First-principles data

Ru₄Ir₃ in #156, at 12 GPa | WC | density of states within about 0.4 eV of the Fermi level 0.830 states/eV per atom
TiMoSi4 in P2/c | GGA-PBEsol | density of states within about 0.4 eV of the Fermi level 0.400 states/eV per atom
Pt₃PdSi₄ in #26, -1.5% uniaxial strain along [100] | LAK | density of states within about 0.4 eV of the Fermi level 0.234 states/eV per atom
Mn₂CoNi in #47, at 12 GPa | rVV10 | density of states within about 0.4 eV of the Fermi level 1.276 states/eV per atom | spin polarisation near the Fermi level 0.63 % | largest spin moment on one atom 1.985 μB
ordered Ta₅Ge₁.₅Si₁.₅ in #42, +2% uniaxial strain along [100] | GGA-PBE | density of states within about 0.4 eV of the Fermi level 0.387 states/eV per atom | energy relative to the unstrained cell 5.386 meV/atom | uniaxial stress, positive in tension 5.389 GPa
Ir₂NbMoO₈ in #6 | GGA-PBEsol (remark: doubtful: the run may have ended in a false, metastable or unconverged electronic or spin state) | density of states within about 0.4 eV of the Fermi level 0.602 states/eV per atom | largest spin moment on one atom 0.002 μB
WTa₃O₈ in #47, +1.6% uniaxial strain along [100] | LAK | density of states within about 0.4 eV of the Fermi level 0.425 states/eV per atom
Ru₂Pd₅Ge₂Si₂ in #156 | DFT-LDA | density of states within about 0.4 eV of the Fermi level 0.500 states/eV per atom
Ta₃WC₂ in #164, P-3m1 order with 12% unlike pairs | GGA-PBE | density of states within about 0.4 eV of the Fermi level 0.329 states/eV per atom
Al in R-3m | AM05 | density of states within about 0.4 eV of the Fermi level 0.241 states/eV per atom
BaZrNi₁₀ in #191 | GGA-PBEsol | density of states within about 0.4 eV of the Fermi level 1.211 states/eV per atom | spin polarisation near the Fermi level -34.15 % | largest spin moment on one atom 0.365 μB
SnSi₅C₂Ge₄ in #8 | GGA-PBE | density of states within about 0.4 eV of the Fermi level 0.069 states/eV per atom